- β-brass (CuZn) (space group Pm-3m, cubic), dilute S solute: r²SCAN (remark: it replaces Zn) solution enthalpy at the solid solubility limit 2.87 eV, ΔV on adding the solute 3.7 Å³ per solute atom
- orthorhombic Ag3Sn, dilute S solute: r²SCAN (remark: it replaces Sn) solution enthalpy at the solid solubility limit 1.26 eV, ΔV on adding the solute -4.1 Å³ per solute atom
- MoB (space group I41/amd, tetragonal), dilute Sb solute: r²SCAN (remark: it replaces Mo) solution enthalpy at the solid solubility limit 5.37 eV, ΔV on adding the solute 5.7 Å³ per solute atom
- LiMg2Ga (space group Fm-3m, cubic), dilute Mn solute: r²SCAN (remark: it replaces Mg) solution enthalpy at the solid solubility limit 0.23 eV, ΔV on adding the solute -8.8 Å³ per solute atom, μ_solute 4.0 μ_B